Relaxed structures from a DFT study of TiCpCl3 adsorbed on Al-terminated γ-TiAl(110) precovered with 3.7 CH3CH(CH2)CH3 per nm²

They can include metastable forms and reference structures, such as a clean host or a free molecule. Learned potentials proposed many of the starting structures, and made any amorphous part.

A slab (Al48C25Cl3H50Ti37, net moment 0.9 μB), relaxed in rev-vdW-DF2 with the first 48 atoms held:
163
Lattice="12.1905 0 0 -4.0635 11.2331 0 0 0 30" pbc="T T F"
Al 0 1.404 6
Al 4.064 1.404 6
Al 8.127 1.404 6
Al 0 4.212 6
Al 4.064 4.212 6
Al 8.127 4.212 6
Al 0 7.021 6
Al 4.064 7.021 6
Al 8.127 7.021 6
Al 0 9.829 6
Al 4.064 9.829 6
Al 8.127 9.829 6
Ti 2.032 0 7.404
Ti 6.095 0 7.404
Ti 10.159 0 7.404
Ti 2.032 2.808 7.404
Ti 6.095 2.808 7.404
Ti 10.159 2.808 7.404
Ti -2.032 5.617 7.404
Ti 2.032 5.617 7.404
Ti 6.095 5.617 7.404
Ti -2.032 8.425 7.404
Ti 2.032 8.425 7.404
Ti 6.095 8.425 7.404
Al 0 1.404 8.808
Al 4.064 1.404 8.808
Al 8.127 1.404 8.808
Al 0 4.212 8.808
Al 4.064 4.212 8.808
Al 8.127 4.212 8.808
Al 0 7.021 8.808
Al 4.064 7.021 8.808
Al 8.127 7.021 8.808
Al 0 9.829 8.808
Al 4.064 9.829 8.808
Al 8.127 9.829 8.808
Ti 2.032 0 10.212
Ti 6.095 0 10.212
Ti 10.159 0 10.212
Ti 2.032 2.808 10.212
Ti 6.095 2.808 10.212
Ti 10.159 2.808 10.212
Ti -2.032 5.617 10.212
Ti 2.032 5.617 10.212
Ti 6.095 5.617 10.212
Ti -2.032 8.425 10.212
Ti 2.032 8.425 10.212
Ti 6.095 8.425 10.212
Al 4.08 1.419 11.629
Al 8.126 1.371 11.617
Al -0.007 4.172 11.637
Al 8.131 4.178 11.602
Al 4.071 4.267 11.61
Al -0.018 6.991 11.596
Al 8.153 7.023 11.601
Al -0.005 9.825 11.589
Al 4.067 9.794 11.606
Al 8.14 9.877 11.622
Al -0.006 1.415 11.703
Al 4.059 7.032 11.733
Ti 2.1 0.053 13.008
Ti 6.093 2.828 12.988
Ti 10.118 5.5 13.007
Ti 6.211 5.648 13.01
Ti -2.029 8.432 12.953
Ti 1.984 11.135 13.026
Ti 10.06 2.739 13.146
Ti 2.095 2.886 13.076
Ti 1.921 5.619 13.146
Ti 1.887 8.375 13.094
Ti 6.217 8.475 13.066
Ti 6.043 11.211 13.168
Al 4.062 9.644 14.233
Al 7.893 1.34 14.315
Al 4.197 4.375 14.258
Al -0.231 6.989 14.332
Al -0.103 9.85 14.303
Al 8.278 9.871 14.309
Al -0.058 4.12 14.401
Al 8.043 4.211 14.445
Al 8.26 7.032 14.45
Al 4.119 1.424 14.75
H 2.459 6.144 15.034
H 2.45 7.95 15.011
Al 1.065 1.309 15.121
C 1.751 7.043 15.061
Al 5.396 7.025 15.225
H 10.456 0.333 15.286
C 9.701 1.17 15.343
H 10.291 2.116 15.448
H 3.436 10.549 16.322
H 5.323 2.934 16.365
H 3.579 3.156 16.523
H 0.103 6.8 16.537
C 1.193 7.056 16.537
C 4.38 2.385 16.567
H 0.776 9.206 16.65
H -1.855 10.019 16.619
C 8.92 0.954 16.704
H 8.042 1.629 16.708
H 5.125 10.028 16.668
Cl 9.08 7.196 16.825
Cl 7.848 4.104 16.926
H 1.859 5.001 16.889
C 4.346 10.764 16.912
Cl -0.8 4.378 17.003
C 0.94 1.298 17.119
C 5.387 6.651 17.21
C 1.299 8.418 17.215
H 4.776 5.739 17.331
H 2.351 8.725 17.314
H 0.067 1.904 17.401
H 1.807 1.913 17.427
C 1.887 5.987 17.377
H 6.423 6.294 17.357
H 5.553 0.074 17.457
H 2.935 6.271 17.514
H 6.674 9.004 17.623
H 8.149 10.644 17.607
C -1.94 10.306 17.68
C 9.746 1.321 17.936
H 10.195 2.316 17.851
C -3.146 11.216 17.923
C 4.451 1.87 18.013
H 4.223 8.316 17.986
H 4.061 10.616 17.965
H -1 10.795 17.973
H 10.547 0.584 18.082
H 6.558 1.389 18.115
Ti 9.562 5.254 18.091
C 5.589 0.875 18.211
H 3.506 1.359 18.25
H 0.854 8.38 18.222
C 5.066 7.682 18.31
H -2.028 9.376 18.263
H 1.416 5.891 18.368
C 6.271 8.591 18.561
H 9.102 1.302 18.831
H 5.497 3.617 18.797
H 3.724 3.726 18.915
C 4.581 3.038 19.001
H 7.087 8.017 19.025
H 5.553 0.41 19.211
H 6.019 9.429 19.231
C 0.789 0.265 19.428
H 3.722 6.429 19.515
C 4.638 7.025 19.63
H -0.083 0.899 19.652
H 1.686 0.794 19.793
H 4.624 2.679 20.043
H 5.419 6.345 20.003
H -0.543 6.48 19.987
C 9.416 6.601 20.04
H 9.235 7.67 19.958
H -3.374 10.565 20.007
H -0.927 3.811 20.111
C 9.08 4.325 20.147
C 10.482 4.568 20.118
C 8.423 5.588 20.097
H 7.348 5.743 20.069
C -1.505 5.975 20.052
H 8.593 3.353 20.193
H 4.455 7.784 20.409

A slab (Al48C25Cl3H50Ti37, net moment 0.7 μB), relaxed in rev-vdW-DF2 with the first 48 atoms held:
163
Lattice="12.1905 0 0 -4.0635 11.2331 0 0 0 30" pbc="T T F"
Al 0 1.404 6
Al 4.064 1.404 6
Al 8.127 1.404 6
Al 0 4.212 6
Al 4.064 4.212 6
Al 8.127 4.212 6
Al 0 7.021 6
Al 4.064 7.021 6
Al 8.127 7.021 6
Al 0 9.829 6
Al 4.064 9.829 6
Al 8.127 9.829 6
Ti 2.032 0 7.404
Ti 6.095 0 7.404
Ti 10.159 0 7.404
Ti 2.032 2.808 7.404
Ti 6.095 2.808 7.404
Ti 10.159 2.808 7.404
Ti -2.032 5.617 7.404
Ti 2.032 5.617 7.404
Ti 6.095 5.617 7.404
Ti -2.032 8.425 7.404
Ti 2.032 8.425 7.404
Ti 6.095 8.425 7.404
Al 0 1.404 8.808
Al 4.064 1.404 8.808
Al 8.127 1.404 8.808
Al 0 4.212 8.808
Al 4.064 4.212 8.808
Al 8.127 4.212 8.808
Al 0 7.021 8.808
Al 4.064 7.021 8.808
Al 8.127 7.021 8.808
Al 0 9.829 8.808
Al 4.064 9.829 8.808
Al 8.127 9.829 8.808
Ti 2.032 0 10.212
Ti 6.095 0 10.212
Ti 10.159 0 10.212
Ti 2.032 2.808 10.212
Ti 6.095 2.808 10.212
Ti 10.159 2.808 10.212
Ti -2.032 5.617 10.212
Ti 2.032 5.617 10.212
Ti 6.095 5.617 10.212
Ti -2.032 8.425 10.212
Ti 2.032 8.425 10.212
Ti 6.095 8.425 10.212
Al 4.074 1.408 11.587
Al 8.124 1.425 11.61
Al 4.064 4.221 11.603
Al 8.12 4.224 11.638
Al 0 6.986 11.598
Al 4.074 7.033 11.614
Al 0.019 9.8 11.595
Al 4.06 9.84 11.593
Al 8.136 9.858 11.618
Al -0.014 1.385 11.724
Al -0.024 4.174 11.727
Al 8.119 7.041 11.674
Ti 6.081 0.005 12.954
Ti 2.088 2.777 13.021
Ti 6.044 2.854 13.023
Ti 2.094 5.603 13.022
Ti 6.038 5.655 13.028
Ti -1.965 8.41 13.034
Ti 2.034 8.392 12.954
Ti 6.045 8.512 13.039
Ti -1.896 11.181 13.014
Ti 10.041 0.026 13.136
Ti 10.05 2.782 13.149
Ti 10.105 5.611 13.07
Al 4.114 1.382 14.324
Al 0.064 7.016 14.263
Al 3.897 9.805 14.3
Al 8.241 9.91 14.262
Al 7.904 1.412 14.358
Al 8.021 4.265 14.376
Al 4.059 4.203 14.463
Al 4.097 7.045 14.473
Al 8.097 7.08 14.633
Al 0.332 4.239 14.678
Al 0.523 9.859 14.839
H 10.626 0.501 15.053
Al 1.26 1.2 15.17
C 9.858 1.338 15.152
H 10.46 2.28 15.247
H 8.044 0.936 16.388
H -1.333 5.189 16.359
C 9.152 1.061 16.547
C -0.523 4.449 16.518
H -1.585 7.842 16.531
H 5.351 10.108 16.494
C 7.814 7.695 16.555
H 7.649 8.795 16.564
H 5.503 1.195 16.738
H -1.039 3.506 16.72
Cl 3.589 3.802 16.843
H 1.692 6.18 16.757
H 6.823 7.271 16.78
H 1.264 8.583 16.813
C 0.926 9.633 16.805
H 2.937 10.372 16.855
H -0.402 1.619 16.986
Cl 4.275 7.127 17.034
C 0.678 1.434 17.07
H 9.057 3.171 17.117
H 0.16 6.944 17.239
C 5.547 10.967 17.156
H 6.63 10.987 17.339
H 1.113 2.403 17.364
H -2.284 9.204 17.406
H 0.013 9.652 17.417
Cl 6.861 4.535 17.485
C 0.924 6.218 17.543
C -2.081 8.126 17.473
C 2.031 10.447 17.493
H 2.994 0.148 17.556
C 9.264 2.191 17.564
H 9.039 6.271 17.614
C 5.768 0.694 17.685
C 8.814 7.354 17.661
C 0.281 4.861 17.759
H 1.092 4.131 17.924
H -3.468 10.665 17.891
H 10.263 2.221 18.015
H 6.617 1.243 18.119
H 5.036 10.785 18.113
C 0.944 0.434 18.2
Ti 4.858 5.185 18.272
H -1.38 7.965 18.307
H 4.921 0.818 18.374
H 8.541 2.034 18.379
C 2.437 0.365 18.477
H 1.393 6.615 18.456
H 2.74 8.791 18.732
H 2.79 1.344 18.848
H -1.445 5.555 18.905
C 2.382 9.823 18.854
C -0.596 4.862 19.019
C 8.224 7.646 19.047
H 7.966 8.715 19.14
H -1.008 3.863 19.227
H 7.306 7.064 19.209
H -1.37 10.834 19.228
H 11.298 0.8 19.36
H 3.164 10.398 19.379
C 0.2 0.805 19.491
H 1.489 9.806 19.502
H 0.493 1.814 19.827
H 2.431 4.013 19.758
H -0.021 5.18 19.906
H 8.938 7.396 19.851
C 3.366 4.513 20.002
H 2.787 6.673 20.012
H 4.821 2.812 20.122
C 3.551 5.91 20.134
C 4.625 3.88 20.19
H 0.442 0.096 20.3
C 5.589 4.896 20.444
C 4.924 6.154 20.399
H 5.382 7.132 20.534
H 6.652 4.741 20.605

A slab (Al48C25Cl3H50Ti37, net moment 0.6 μB), relaxed in rev-vdW-DF2 with the first 48 atoms held:
163
Lattice="12.1905 0 0 -4.0635 11.2331 0 0 0 30" pbc="T T F"
Al 0 1.404 6
Al 4.064 1.404 6
Al 8.127 1.404 6
Al 0 4.212 6
Al 4.064 4.212 6
Al 8.127 4.212 6
Al 0 7.021 6
Al 4.064 7.021 6
Al 8.127 7.021 6
Al 0 9.829 6
Al 4.064 9.829 6
Al 8.127 9.829 6
Ti 2.032 0 7.404
Ti 6.095 0 7.404
Ti 10.159 0 7.404
Ti 2.032 2.808 7.404
Ti 6.095 2.808 7.404
Ti 10.159 2.808 7.404
Ti -2.032 5.617 7.404
Ti 2.032 5.617 7.404
Ti 6.095 5.617 7.404
Ti -2.032 8.425 7.404
Ti 2.032 8.425 7.404
Ti 6.095 8.425 7.404
Al 0 1.404 8.808
Al 4.064 1.404 8.808
Al 8.127 1.404 8.808
Al 0 4.212 8.808
Al 4.064 4.212 8.808
Al 8.127 4.212 8.808
Al 0 7.021 8.808
Al 4.064 7.021 8.808
Al 8.127 7.021 8.808
Al 0 9.829 8.808
Al 4.064 9.829 8.808
Al 8.127 9.829 8.808
Ti 2.032 0 10.212
Ti 6.095 0 10.212
Ti 10.159 0 10.212
Ti 2.032 2.808 10.212
Ti 6.095 2.808 10.212
Ti 10.159 2.808 10.212
Ti -2.032 5.617 10.212
Ti 2.032 5.617 10.212
Ti 6.095 5.617 10.212
Ti -2.032 8.425 10.212
Ti 2.032 8.425 10.212
Ti 6.095 8.425 10.212
Al 0.011 1.39 11.599
Al 4.06 1.413 11.587
Al 0.012 4.21 11.603
Al 4.059 4.223 11.612
Al 0.002 6.993 11.613
Al 8.104 6.992 11.637
Al 4.056 7.071 11.636
Al -0.017 9.809 11.59
Al 8.128 9.807 11.631
Al 4.07 9.874 11.612
Al 8.138 1.42 11.737
Al 8.114 4.189 11.722
Ti 6.006 0.006 12.971
Ti 2.064 2.817 12.972
Ti 2.062 5.646 12.989
Ti -1.99 8.335 13.009
Ti 1.967 8.46 12.997
Ti -2.012 11.191 12.991
Ti 10.283 0.011 13.149
Ti 10.306 2.763 13.101
Ti 6.007 2.854 13.148
Ti -1.98 5.559 13.061
Ti 5.954 5.651 13.062
Ti 6.078 8.481 13.11
Al 3.959 9.917 14.242
Al 0.217 1.412 14.346
Al 4.015 1.382 14.302
Al 0.144 4.237 14.307
Al 8.092 6.965 14.303
Al -0.045 9.822 14.424
Al 8.28 9.762 14.399
Al 0.079 6.995 14.467
Al 3.894 4.17 14.735
Al 4.003 7.117 14.689
H 9.767 0.541 15.125
C 10.404 1.482 15.096
H 9.662 2.331 15.094
Al 6.852 1.395 15.227
Al 7.067 4.29 15.184
H 0.073 1.548 16.351
C 11.141 1.556 16.488
H -1.05 3.742 16.627
H 1.396 3.682 16.621
C 3.449 7.448 16.632
H 2.958 8.444 16.632
H 2.465 1.4 16.726
C 3.548 4 16.741
H 6.093 8.288 16.698
H 2.621 6.733 16.786
Cl 0.039 10.204 16.835
H 6.804 10.654 16.832
H 4.197 11.189 16.775
H 6.891 6.105 16.906
Cl -0.156 6.872 16.95
C 7.297 0.462 16.971
Cl -3.201 9.064 17.023
H 2.492 10.875 16.978
H 4.356 3.342 17.099
H 3.771 4.995 17.147
C 6.976 5.013 17.068
H 9.644 5.326 17.07
C 10.837 2.858 17.209
C 2.224 3.497 17.344
H 5.953 4.69 17.332
C 10.856 0.364 17.391
H 9.753 2.93 17.377
C 2.279 1.997 17.634
C 5.537 8.427 17.64
H 5.089 9.43 17.612
H 4.918 6.393 17.813
C 4.44 7.384 17.8
H 9.873 0.48 17.862
H 5.895 2.683 17.962
H 1.345 1.632 18.095
C 9.216 5.518 18.064
H 9.035 6.603 18.126
Ti -1.209 8.647 18.097
H 11.609 0.293 18.191
H -0.847 2.897 18.185
H 3.095 1.783 18.342
C 7.897 4.785 18.265
C 7.33 1.101 18.369
H 8.163 1.826 18.406
H 8.107 3.708 18.366
H 1.724 5.319 18.442
H 5.176 1.169 18.541
H 6.263 8.403 18.471
C 1.878 4.248 18.636
C 6.035 1.848 18.661
H 9.967 5.245 18.822
H 0.959 3.855 19.102
C 3.739 7.562 19.153
H 3.233 8.538 19.188
H 2.989 6.777 19.323
H 4.435 10.728 19.322
H 2.699 4.145 19.367
C 7.575 0.069 19.476
H 7.017 6.324 19.53
H 2.677 10.583 19.512
C 7.238 5.244 19.574
H 6.014 2.256 19.684
H 6.287 4.72 19.755
H 0.043 10.871 19.818
H 1.175 8.424 19.929
H 4.462 7.527 19.987
C 0.115 8.644 20.023
C -0.483 9.931 19.962
H -2.623 10.573 20.011
C -1.885 9.776 20.069
H -0.794 6.607 20.234
C -0.926 7.684 20.168
C -2.165 8.387 20.194
H 9.037 7.94 20.266
H 7.897 5.065 20.441
H 7.638 0.558 20.462

A slab (Al48C25Cl3H50Ti37, net moment 0.6 μB), relaxed in rev-vdW-DF2 with the first 48 atoms held:
163
Lattice="12.1905 0 0 -4.0635 11.2331 0 0 0 30" pbc="T T F"
Al 0 1.404 6
Al 4.064 1.404 6
Al 8.127 1.404 6
Al 0 4.212 6
Al 4.064 4.212 6
Al 8.127 4.212 6
Al 0 7.021 6
Al 4.064 7.021 6
Al 8.127 7.021 6
Al 0 9.829 6
Al 4.064 9.829 6
Al 8.127 9.829 6
Ti 2.032 0 7.404
Ti 6.095 0 7.404
Ti 10.159 0 7.404
Ti 2.032 2.808 7.404
Ti 6.095 2.808 7.404
Ti 10.159 2.808 7.404
Ti -2.032 5.617 7.404
Ti 2.032 5.617 7.404
Ti 6.095 5.617 7.404
Ti -2.032 8.425 7.404
Ti 2.032 8.425 7.404
Ti 6.095 8.425 7.404
Al 0 1.404 8.808
Al 4.064 1.404 8.808
Al 8.127 1.404 8.808
Al 0 4.212 8.808
Al 4.064 4.212 8.808
Al 8.127 4.212 8.808
Al 0 7.021 8.808
Al 4.064 7.021 8.808
Al 8.127 7.021 8.808
Al 0 9.829 8.808
Al 4.064 9.829 8.808
Al 8.127 9.829 8.808
Ti 2.032 0 10.212
Ti 6.095 0 10.212
Ti 10.159 0 10.212
Ti 2.032 2.808 10.212
Ti 6.095 2.808 10.212
Ti 10.159 2.808 10.212
Ti -2.032 5.617 10.212
Ti 2.032 5.617 10.212
Ti 6.095 5.617 10.212
Ti -2.032 8.425 10.212
Ti 2.032 8.425 10.212
Ti 6.095 8.425 10.212
Al 0.011 1.39 11.599
Al 4.061 1.413 11.587
Al 0.012 4.21 11.603
Al 4.059 4.223 11.612
Al 0.002 6.993 11.613
Al 8.104 6.992 11.637
Al 4.056 7.07 11.636
Al -0.017 9.809 11.59
Al 8.128 9.807 11.631
Al 4.07 9.874 11.612
Al 8.138 1.42 11.737
Al 8.115 4.19 11.722
Ti 6.006 0.006 12.97
Ti 2.065 2.817 12.972
Ti 2.062 5.646 12.989
Ti -1.989 8.335 13.01
Ti 1.966 8.46 12.997
Ti -2.012 11.191 12.991
Ti 10.282 0.011 13.148
Ti 10.306 2.764 13.101
Ti 6.007 2.853 13.148
Ti -1.98 5.559 13.061
Ti 5.955 5.651 13.061
Ti 6.079 8.481 13.109
Al 3.959 9.917 14.242
Al 0.218 1.413 14.345
Al 4.015 1.382 14.302
Al 0.144 4.237 14.307
Al 8.092 6.966 14.303
Al -0.044 9.822 14.424
Al 8.279 9.762 14.397
Al 0.079 6.994 14.469
Al 3.897 4.171 14.734
Al 4.002 7.117 14.687
H 9.768 0.541 15.126
C 10.405 1.481 15.096
H 9.663 2.331 15.095
Al 6.852 1.396 15.228
Al 7.068 4.29 15.184
H 0.076 1.553 16.348
C 11.143 1.557 16.487
H -1.054 3.743 16.628
H 1.4 3.68 16.619
C 3.449 7.447 16.631
H 2.955 8.441 16.632
H 2.469 1.399 16.718
C 3.552 3.999 16.739
H 6.09 8.297 16.691
H 2.624 6.729 16.786
Cl 0.043 10.202 16.833
H 6.816 10.653 16.828
H 4.203 11.193 16.77
H 6.897 6.106 16.907
C 7.302 0.462 16.97
Cl -0.157 6.867 16.956
Cl -3.194 9.049 17.027
H 2.499 10.872 16.978
H 4.361 3.344 17.098
H 3.772 4.995 17.146
C 6.976 5.014 17.067
H 9.636 5.334 17.078
C 10.837 2.857 17.209
C 2.228 3.494 17.342
H 5.951 4.695 17.327
C 10.865 0.362 17.388
H 9.752 2.926 17.379
C 2.284 1.993 17.628
C 5.536 8.432 17.635
H 5.085 9.435 17.61
H 4.925 6.396 17.805
C 4.443 7.386 17.796
H 9.881 0.473 17.86
H 5.891 2.674 17.971
H 1.351 1.628 18.088
C 9.213 5.508 18.077
Ti -1.203 8.647 18.102
H 11.618 0.293 18.188
H -0.846 2.896 18.185
H 9.04 6.593 18.164
H 3.102 1.777 18.335
C 7.891 4.779 18.269
C 7.336 1.098 18.369
H 8.165 1.827 18.404
H 8.096 3.701 18.366
H 1.727 5.313 18.444
H 6.264 8.409 18.464
H 5.181 1.157 18.55
C 1.883 4.242 18.636
C 6.038 1.839 18.668
H 9.965 5.213 18.827
H 0.963 3.847 19.101
C 3.745 7.556 19.151
H 3.218 8.521 19.185
H 3.012 6.756 19.326
H 4.463 10.738 19.318
H 2.703 4.137 19.366
C 7.594 0.066 19.473
H 7.012 6.318 19.535
H 2.708 10.567 19.506
C 7.227 5.237 19.576
H 6.02 2.245 19.692
H 6.273 4.716 19.75
H 0.274 10.744 19.812
H 4.471 7.538 19.982
H 1.14 8.197 19.975
C -1.764 9.863 20.044
C -0.35 9.867 19.961
H -2.411 10.734 19.964
C 0.107 8.527 20.05
C -1.03 7.684 20.19
H 8.969 8.172 20.25
C -2.19 8.512 20.185
H -1.013 6.6 20.272
H 7.881 5.052 20.445
H 7.65 0.553 20.461

A slab (Al48C25Cl3H50Ti37, net moment 0.7 μB), relaxed in rev-vdW-DF2 with the first 48 atoms held:
163
Lattice="12.1905 0 0 -4.0635 11.2331 0 0 0 30" pbc="T T F"
Al 0 1.404 6
Al 4.064 1.404 6
Al 8.127 1.404 6
Al 0 4.212 6
Al 4.064 4.212 6
Al 8.127 4.212 6
Al 0 7.021 6
Al 4.064 7.021 6
Al 8.127 7.021 6
Al 0 9.829 6
Al 4.064 9.829 6
Al 8.127 9.829 6
Ti 2.032 0 7.404
Ti 6.095 0 7.404
Ti 10.159 0 7.404
Ti 2.032 2.808 7.404
Ti 6.095 2.808 7.404
Ti 10.159 2.808 7.404
Ti -2.032 5.617 7.404
Ti 2.032 5.617 7.404
Ti 6.095 5.617 7.404
Ti -2.032 8.425 7.404
Ti 2.032 8.425 7.404
Ti 6.095 8.425 7.404
Al 0 1.404 8.808
Al 4.064 1.404 8.808
Al 8.127 1.404 8.808
Al 0 4.212 8.808
Al 4.064 4.212 8.808
Al 8.127 4.212 8.808
Al 0 7.021 8.808
Al 4.064 7.021 8.808
Al 8.127 7.021 8.808
Al 0 9.829 8.808
Al 4.064 9.829 8.808
Al 8.127 9.829 8.808
Ti 2.032 0 10.212
Ti 6.095 0 10.212
Ti 10.159 0 10.212
Ti 2.032 2.808 10.212
Ti 6.095 2.808 10.212
Ti 10.159 2.808 10.212
Ti -2.032 5.617 10.212
Ti 2.032 5.617 10.212
Ti 6.095 5.617 10.212
Ti -2.032 8.425 10.212
Ti 2.032 8.425 10.212
Ti 6.095 8.425 10.212
Al 0.012 1.429 11.614
Al 4.07 1.427 11.627
Al -0.005 4.224 11.61
Al 4.061 4.235 11.631
Al 8.139 4.151 11.634
Al 0.009 7.046 11.603
Al 8.137 7.001 11.587
Al 8.135 9.829 11.568
Al 0.008 9.863 11.618
Al 8.111 1.38 11.699
Al 4.045 7.017 11.724
Al 4.053 9.821 11.678
Ti -2.047 8.454 12.943
Ti 1.981 0.043 12.985
Ti 6.202 5.545 13.019
Ti 10.163 5.583 12.963
Ti 6.164 8.405 12.99
Ti 6.175 11.221 13.007
Ti 10.21 2.767 13.06
Ti 1.964 2.923 13.076
Ti 1.907 5.67 13.128
Ti 1.957 8.49 13.148
Ti 6.046 0.009 13.209
Ti 6.072 2.795 13.18
Al 3.832 1.463 14.344
Al 4.064 4.341 14.271
Al 8.215 7.008 14.31
Al -0.202 7.064 14.343
Al 8.163 9.796 14.259
Al -0.183 9.869 14.305
Al 4.27 9.794 14.362
Al -0.159 4.216 14.473
Al 8.319 4.192 14.47
Al 0.089 1.38 14.743
H 2.499 6.165 14.962
H 2.501 7.971 15.042
Al 9.165 1.284 15.148
C 1.796 7.07 15.061
C 5.741 1.497 15.208
H 6.473 2.365 15.194
Al 5.383 7.074 15.172
H 6.368 0.57 15.328
H 3.809 1.825 16.305
C 4.903 1.668 16.542
H 5.194 3.819 16.58
H 0.311 6.559 16.605
C 1.332 6.985 16.565
C 0.195 0.839 16.712
H 7.839 11.074 16.716
H 2.3 0.392 16.755
H 0.497 8.98 16.768
H 2.348 5.071 16.878
Cl -0.522 4.226 17.012
Cl 8.331 4.445 17.014
Cl -2.229 7.478 16.951
H 6.621 6.244 17.095
C 5.588 6.64 17.112
H 2.232 8.869 17.145
H 0.05 10.96 17.137
C 9.221 1.2 17.163
C 1.269 8.348 17.229
H 6.484 9.284 17.21
H 9.978 0.411 17.307
H -0.473 1.49 17.293
H 2.065 2.846 17.26
C 5.256 2.962 17.271
H 4.969 5.756 17.326
H 1.796 11.105 17.332
C 4.919 0.417 17.423
H 9.74 2.15 17.379
C 2.217 6.044 17.377
C 1.522 0.732 17.466
H 3.2 6.504 17.525
H 3.818 10.137 17.538
H 6.28 2.95 17.66
H 7.164 1.355 17.821
C 1.925 2.087 18.046
H 4.564 3.143 18.105
H 7.585 8.194 18.074
C 6.603 8.689 18.132
C 8.113 0.966 18.2
Ti 10.069 5.535 18.15
H 4.52 8.159 18.231
H -2.848 9.927 18.194
C 5.497 7.645 18.264
H 1.023 8.245 18.298
H 1.773 5.859 18.366
H 4.768 0.678 18.482
C 3.886 10.71 18.478
H 2.847 2.014 18.641
C -2.62 10.926 18.592
H 1.129 2.457 18.714
H 6.629 9.388 18.983
H 4.765 10.34 19.023
H 2.995 10.492 19.088
H -1.67 10.862 19.152
H -3.415 11.198 19.308
H 8.433 2.777 19.364
C 8.396 1.691 19.518
C 5.588 6.926 19.616
H 4.767 6.201 19.737
H 6.536 6.368 19.689
H -0.714 7.721 19.823
H 9.365 1.366 19.934
H 0.398 5.259 19.923
C -0.656 5.496 20.039
C -1.236 6.783 19.994
C 9.547 6.637 20.143
H 8.819 7.445 20.114
C 10.49 4.545 20.216
H 7.617 1.476 20.269
H 10.615 3.466 20.256
C 9.257 5.252 20.291
H 8.272 4.815 20.434
H 5.543 7.636 20.459

A slab (Al48C25Cl3H50Ti37), relaxed in rev-vdW-DF2 with the first 48 atoms held:
163
Lattice="12.1905 0 0 -4.0635 11.2331 0 0 0 30" pbc="T T F"
Al 0 1.404 6
Al 4.064 1.404 6
Al 8.127 1.404 6
Al 0 4.212 6
Al 4.064 4.212 6
Al 8.127 4.212 6
Al 0 7.021 6
Al 4.064 7.021 6
Al 8.127 7.021 6
Al 0 9.829 6
Al 4.064 9.829 6
Al 8.127 9.829 6
Ti 2.032 0 7.404
Ti 6.095 0 7.404
Ti 10.159 0 7.404
Ti 2.032 2.808 7.404
Ti 6.095 2.808 7.404
Ti 10.159 2.808 7.404
Ti -2.032 5.617 7.404
Ti 2.032 5.617 7.404
Ti 6.095 5.617 7.404
Ti -2.032 8.425 7.404
Ti 2.032 8.425 7.404
Ti 6.095 8.425 7.404
Al 0 1.404 8.808
Al 4.064 1.404 8.808
Al 8.127 1.404 8.808
Al 0 4.212 8.808
Al 4.064 4.212 8.808
Al 8.127 4.212 8.808
Al 0 7.021 8.808
Al 4.064 7.021 8.808
Al 8.127 7.021 8.808
Al 0 9.829 8.808
Al 4.064 9.829 8.808
Al 8.127 9.829 8.808
Ti 2.032 0 10.212
Ti 6.095 0 10.212
Ti 10.159 0 10.212
Ti 2.032 2.808 10.212
Ti 6.095 2.808 10.212
Ti 10.159 2.808 10.212
Ti -2.032 5.617 10.212
Ti 2.032 5.617 10.212
Ti 6.095 5.617 10.212
Ti -2.032 8.425 10.212
Ti 2.032 8.425 10.212
Ti 6.095 8.425 10.212
Al 8.118 1.368 11.621
Al -0.003 4.228 11.617
Al 4.067 4.239 11.625
Al 8.125 4.178 11.617
Al -0.003 7.016 11.625
Al 8.141 7.025 11.593
Al -0.003 9.824 11.627
Al 4.054 9.808 11.65
Al 8.144 9.844 11.599
Al 0.011 1.433 11.655
Al 4.061 1.408 11.653
Al 4.051 7.02 11.698
Ti 2.023 0.032 13.031
Ti 6.098 2.771 13.01
Ti 10.107 2.802 13.017
Ti 6.181 5.593 12.972
Ti 10.096 5.578 13.037
Ti -2.046 8.433 13.008
Ti 6.145 8.444 12.995
Ti 6.141 11.228 13.015
Ti 2.045 2.893 13.07
Ti 1.996 11.171 13.085
Ti 1.981 5.645 13.152
Ti 1.962 8.408 13.156
Al 8.139 1.339 14.331
Al -0.099 4.202 14.295
Al 4.204 4.28 14.296
Al 8.147 7.033 14.331
Al -0.114 9.847 14.338
Al 4.174 9.802 14.345
Al 8.166 9.822 14.306
Al -0.209 7.01 14.385
Al 0.248 1.415 14.72
Al 8.15 4.179 14.703
Al 3.953 1.428 14.765
H 2.451 6.091 15.113
C 1.761 6.997 15.109
Al 5.261 7 15.104
H 2.454 7.902 15.097
H 6.247 0.069 16.529
H 10.802 1.982 16.536
C 1.105 7.017 16.55
H -0.022 7.099 16.47
C -0.375 1.556 16.628
C 7.737 4.22 16.685
H 10.503 4.371 16.703
C 4.033 1.796 16.758
H 6.745 3.735 16.769
H 0.992 4.842 16.761
H 1.173 9.176 16.784
H 4.616 2.733 16.881
H 7.572 5.283 16.942
H 7.221 10.711 16.886
H -2.452 10.908 16.929
H 2.988 2.063 17.015
H 7.474 8.107 17.046
H 0.236 2.322 17.148
C 4.957 6.864 17.07
H 3.873 6.758 17.217
C 1.329 5.723 17.333
C 1.518 8.273 17.311
H 8.909 2.565 17.423
H 5.389 5.894 17.386
H 2.613 8.344 17.39
C 11.773 0.283 17.479
C 6.057 0.479 17.534
H 6.638 1.412 17.622
H 2.393 5.569 17.567
H 5.175 8.966 17.577
H -0.051 11.041 17.607
C 8.712 3.62 17.704
C 10.037 4.379 17.703
C 4.568 0.756 17.755
C -3.067 11.065 17.832
H 9.866 5.433 17.976
C 5.49 7.982 17.985
C 7.017 7.96 18.041
H 0.767 5.752 18.278
H 1.093 8.283 18.323
H 2.387 10.999 18.277
H 1.495 0.606 18.439
H 10.755 3.955 18.421
H 7.373 6.989 18.425
H -3.059 10.126 18.401
H 9.891 0.74 18.502
C 10.934 0.486 18.748
H 7.409 8.75 18.697
Cl -1.619 7.888 18.797
C 8.118 3.621 19.119
C 4.337 1.206 19.205
H 7.162 3.078 19.16
H 11.347 1.314 19.351
H 3.273 1.411 19.4
H 4.895 2.136 19.408
H 7.929 4.658 19.449
H 3.819 7.9 19.408
C 4.919 7.856 19.403
H 6.856 10.815 19.38
H 8.808 3.16 19.845
H 5.214 6.889 19.847
H 4.678 0.44 19.92
H 5.29 8.661 20.059
H 8.054 7.507 20.799
H -3.054 9.977 20.769
Ti -1.104 7.648 20.965
Cl -0.571 5.481 21.116
Cl 0.878 8.681 21.13
C 8.792 7.886 21.501
C -2.828 9.19 21.485
C -1.868 9.26 22.523
C 9.4 7.156 22.55
H -1.23 10.11 22.745
H 9.209 6.116 22.797
C -1.834 7.999 23.176
H -1.162 7.715 23.982
